## KYbSe2 (R-3m)
r2SCAN+rVV10 results
bulk modulus: 40 GPa

## Ru-Ir compound RuIr<sub>2</sub> (P-3m1), (0001) surface, slab: large
the study of adsorption in BEEF-vdW (on RPBE's structures) results
BEEF-vdW ensemble spread in ΔE<sub>ads</sub>(SH): 0.17 eV

## barium zinc oxide BaZn<sub>2</sub>O<sub>3</sub> (Cmc2<sub>1</sub>)
r2SCAN+rVV10 results
shear modulus of elasticity: 29 GPa
Young's modulus E: 81 GPa

## MgPd14Pt (P4/mmm)
r²SCAN results
cell volume per atom: 15.0 A^3/atom

## Y5NiS4 (C2/m)
r2SCAN+rVV10 results
E<sub>f</sub>: -1.92 eV/atom

## TbPt2Al (Pnma)
r²SCAN results
theoretical density: 12.91 g/cm^3
decomposition energy (negative if stable): 52 meV/atom
total density of states (TDOS) at E<sub>F</sub>: 0.47 per eV per atom

## Mn-Fe compound MnFe (Pmma), (011) surface
r²SCAN results
remark: perhaps lowered by a distortion
surface energy: 1.74 J m-2

## CeRuB2 (Pnma)
r²SCAN results
E<sub>f</sub>: -0.61 eV/atom

## sodium molybdenum nitride Na<sub>3</sub>Mo<sub>2</sub>N<sub>5</sub> (I4<sub>1</sub>)
r²SCAN results
calculated electronic band gap: 2.08 eV

## sphalerite zinc telluride, (001) surface, another cut
r2SCAN+rVV10 results
remark: may be polar
surface energy: 1.55 J m-2
experiment: ZnTe (F-43m): surface energy 0.56 J/m² ((110) face, fracture energy, fracture experiments)

## Mn-Pt compound MnPt<sub>2</sub> (I4<sub>1</sub>/amd), (114) surface
r²SCAN results
work function Φ: 4.89 eV

## Ge4TeSe3 (R3m)
r2SCAN+rVV10 results
theoretical density: 5.56 g/cm^3
decomposition energy (negative if stable): 65 meV/atom
E<sub>coh</sub> per atom: 3.49 eV/atom

## lead magnesium oxide Pb<sub>2</sub>MgO<sub>3</sub> (Pnma)
r²SCAN results
cell volume per atom: 17.1 A^3/atom

## Bi7ZnGe8Te20 (P3m1)
r2SCAN+D4 results
magnetization M: 0.00 μ_B/atom

## LaWN3 (R3c)
HSE results
magnetization M: 0.00 μ_B/atom

## zinc hafnium fluoride ZnHfF<sub>6</sub> (R-3)
r2SCAN+rVV10 results
energy of the next band above the CBM at the same k-point, relative to the CBM: 0.97 eV
closest approach in energy of the top valence band to the next lower band around the VBM: 0.00 eV
m<sub>h</sub>* along the lightest direction: 3.33 m_0
effective hole mass m<sub>h</sub>* along the direction of largest mass: 3.44 m_0
magnitude of the exchange splitting of the valence band edge: 0.00 eV
energy separation to the next band at the valence band maximum: 0.08 eV

## La4CoIn (F-43m)
r2SCAN+rVV10 results
calculated electronic band gap: 0.00 eV

## La-Cu-Ga compound LaCu<sub>5</sub>Ga<sub>7</sub> (Imm2)
r²SCAN results
E<sub>f</sub>: -0.27 eV/atom

## magnesium scandium chromium sulfide Mg<sub>2</sub>ScCr<sub>3</sub>S<sub>8</sub> (R-3m)
r²SCAN results
cell volume per atom: 19.5 A^3/atom

## Sr-Ag-Al compound Sr<sub>2</sub>Ag<sub>2</sub>Al (Fdd2)
r²SCAN results
shear modulus of elasticity: 16 GPa
Young's modulus E: 43 GPa

## orthorhombic potassium magnesium trichloride
r2SCAN+rVV10 results
theoretical density: 2.41 g/cm^3
decomposition energy (negative if stable): -24 meV/atom
E<sub>coh</sub> per atom: 3.63 eV/atom
experiment: density 2.34 g/cm³ (orthorhombic perovskite, single crystal, direct density measurement)

## Zr5RuSb2 (Pbcn)
GGA-PBEsol results
magnetization M: 0.00 μ_B/atom

## monoclinic titanium(IV) bromide
r2SCAN+rVV10 results
bulk modulus: 8 GPa

## tin vanadium oxide SnVO<sub>4</sub> (Cmmm)
r²SCAN results
maximum local moment m<sub>max</sub>: 0.82 μB
net magnetization: 0.18 T
energy of the lowest non-ferromagnetic order relative to the ferromagnetic state: 2 meV per magnetic atom

## SrTm2O4 (Pnma)
HSE06 with spin-orbit coupling where it matters, over all directions results
remark: without spin-orbit coupling
electron band mass: 0.70 m_0

## Fe-Al compound Fe<sub>5</sub>Al<sub>6</sub> (Immm)
r²SCAN results
bulk modulus: 129 GPa

## CaMgGeO<sub>4</sub> (Pnma), (100) surface
r²SCAN results
surface energy: 1.11 J m-2

## aluminum carbide Al<sub>2</sub>C (P6<sub>3</sub>/mmc)
QSGW with the vertex results
E<sub>g</sub> (QSGW with vertex corrections): 0.47 eV
vertex-corrected QSGW direct band gap: 1.08 eV

## calcium indium oxide CaIn<sub>5</sub>O<sub>8</sub> (F-43m)
r²SCAN results
theoretical density: 6.18 g/cm^3
decomposition energy (negative if stable): 55 meV/atom
E<sub>coh</sub> per atom: 4.57 eV/atom
total density of states (TDOS) at E<sub>F</sub>: 0.09 per eV per atom

## Hg<sub>4</sub>CdTeSe<sub>4</sub> (I-4m2), neutral tellurium-site vacancy (V<sub>Te</sub>), Te-rich
r2SCAN+rVV10 results
E<sub>f</sub>: 1.13 eV

## PbBe<sub>15</sub>Se<sub>8</sub>S<sub>8</sub> (Fmm2)
r2SCANh results
E<sub>f</sub>: -0.98 eV/atom

## Y-Mg-Ni compound YMg<sub>11</sub>Ni (C2/m), (11-1) surface, no spin
r²SCAN results
surface energy: 0.78 J m-2